{"compound": "Sr2AgPdNi7Au", "space_group": "P-6m2", "method": "WC", "remark": "doubtful: it includes the strain energy of another functional's geometry", "energy of mixing from Sr2AgPdAu8 and Sr2AgPdNi8 in the P-6m2 structure [meV/atom]": 26.77}